HSE06 on r²SCAN geometries run on a-InGaZnO4 model prepared by cooling at 3 K/ps, In atom (bonded to 4 O; to 5 O without the defect; 3.42 Å from the defect) at an O vacancy holding two H (charge 0; as two H on metals; the missing O was bonded to 1 In, 1 Ga and 2 Zn; nearest metals Ga at 1.9 Å, Zn at 2.2 Å, In at 2.4 Å, Zn at 2.5 Å and Ga at 3.5 Å) (remark: such values missed their lab check, which had only other elements; a learned potential made the glass) finished: C_Q(¹¹⁵In) = 190 MHz